Simulation summary

Y2ThGeON4 [I4/mcm, tetragonal] | r2SCAN | shear modulus 111 GPa | Young's modulus 277 GPa
Zr4O6(OH)4·H2O [C2/c, monoclinic] | r2SCAN | shear modulus 51 GPa | Young's modulus 127 GPa
Cd3Zn6Al2S11 [P31m] | r2SCAN+rVV10 | shear modulus 28 GPa | Young's modulus 74 GPa
BiZn7O3F13 [P-1, triclinic] | r2SCAN+rVV10 | shear modulus 38 GPa | Young's modulus 103 GPa
Y2Se3 [C2/m] | r2SCAN+rVV10 | shear modulus 19 GPa | Young's modulus 49 GPa
Si2BP [I-42d, tetragonal] | r2SCAN | shear modulus 106 GPa | Young's modulus 249 GPa
Dy6Ni16Si7 [Fm-3m, cubic] | PBEsol | shear modulus 73 GPa | Young's modulus 190 GPa
Zr6In2C3Bi4 [C2/m] | r2SCAN | shear modulus 33 GPa | Young's modulus 86 GPa
Ti2TaSn2C2 [R-3m, rhombohedral] | r2SCAN | shear modulus 79.8 GPa | Young's modulus 202 GPa
NaCu4O5 [I4/m] | PBEsol | shear modulus 45 GPa | Young's modulus 122 GPa
Zr13Hg6N8 [P-3m1, trigonal] | r2SCAN | shear modulus 72 GPa | Young's modulus 186 GPa
B3Se2S [P-3m1] | r2SCAN+rVV10 | shear modulus 42 GPa | Young's modulus 100 GPa
Zn3SeS2 [Imm2, orthorhombic] | r2SCAN | shear modulus 34 GPa | Young's modulus 88 GPa
Rb4Ni11O24 [P-1, triclinic] | r2SCAN+U | shear modulus 32 GPa | Young's modulus 82 GPa
V5Ge3 [P6_3/mcm, hexagonal] | r2SCAN | shear modulus 89 GPa | Young's modulus 216 GPa
C40 TaGe2 | r2SCAN | shear modulus 117 GPa | Young's modulus 284 GPa